[r2SCAN meta-GGA] Cu3InO6 (space group R-3m): elastic shear modulus = 23 GPa, modulus of elasticity in tension = 61 GPa
[r2SCAN meta-GGA] Hf2Ge (space group I4/mcm): calculated density = 12.39 g/cm³, decomposition energy ΔEd (compound minus competing phases) = -55 meV/atom, cohesive energy = 6.25 eV atom⁻¹, DOS(EF) = 0.37 per eV per atom
[DFT (PBEsol)] Pt5PbSi (space group P4/mmm): compression modulus = 211 GPa
[DFT (PBEsol)] La3Sn4 intermetallic (space group Cmcm), (001) slab: γ_surf = 0.78 J/m2